Simulation summary

Within Boltzmann equation in r2SCAN, orthorhombic Nd$_{3}$BiO$_{4}$Cl$_{4}$ (space group #25) is found to have an off-diagonal fraction κ$_{OD}$/κ$_{L}$ at 300 K (BTE, r2SCAN) of 6.40 %, a r2SCAN Boltzmann-transport lattice thermal conductivity anisotropy (highest/lowest direction) at 300 K of 4.86, a r2SCAN BTE phonon thermal conductivity κ$_{ph}$ in the direction of poorest heat conduction at 300 K of 1.22 W/(m K), a mean relative phonon linewidth at 300 K (r2SCAN) of 1.8 % and an average κ$_{L}$ at 300 K (BTE, r2SCAN) of 3.79 W/(m K).

Within isotropic Eliashberg theory in r2SCAN, orthorhombic scandium germanide ScGe$_{2}$ (space group #63) is found to have an isotropic Eliashberg T$_{c}$ (r2SCAN) of 1.2 K. In experiments on ScGe2 (Cmcm), the superconducting temperature is 1.31 K (ZrSi2 type, oC12).

monoclinic Fe-Ga-Al compound Fe$_{6}$Ga$_{2}$Al (space group #12) was studied in r2SCAN+DMFT at 600 K with a fixed double counting, paramagnetic, with an assumed rate for phonons, where its ρ (paramagnetic, DMFT, T = 600 K) equals 141 μΩ·cm.

Within r2SCAN+rVV10, RbK2Au3P2 (space group R-3m) is found to have a bulk modulus of 30 GPa.